Computed values

Calculations on an O vacancy near the nitrided SiO<sub>2</sub>/4H-SiC interface (polar faces) (0.6 Å into the amorphous SiO2 from interface 2, the C face, (000-1), of 4H-SiC against nitrided SiO2, total charge 0, reaction: Si-C + H2O → Si-OH + H-C) with r2SCAN (remark: one path at one site in one model; an end point may not be fully relaxed; may include a change elsewhere in the stack; the path dips below its start; not checked against measurements) yield a formation energy of the initial state from the neutral site and gas-phase H<sub>2</sub>O of 0.43 eV.